Computed values

Crystal	Symmetry	System	Method	Remark	Density of states N(E) averaged over approximately E$_{F}$ ± 0.2 eV [states/eV per atom]
Mo$_{2}$NbW(110) surface	F$\bar{4}$3m	4.5 Å film	HISS	-	0.672
CaLaNiCu	Amm2	(010) surface, 5.9 Å film	HSE06	-	0.606
CN$_{2}$Nb$_{2}$Ti	I4/mmm	-	HSE06	-	0.270
Mg$_{3}$PtRu$_{2}$Sn$_{3}$	P$\bar{6}$2m	-	r2SCAN	doubtful	0.461
Al$_{4}$Ge$_{2}$NiY(11$\bar{2}$0) surface	R$\bar{3}$m	8.1 Å film	HSE06	-	0.329
InRhRuTi(110) surface	F$\bar{4}$3m	4.4 Å film	r2SCAN	-	0.668
CaNiRuSi$_{2}$(100) surface	I$\bar{4}$m2	4.0 Å film	BEEF-vdW	doubtful	0.714
Al$_{4}$Ge$_{2}$La$_{3}$(010) surface	C2/m	4.3 Å film	rev-vdW-DF2	-	0.593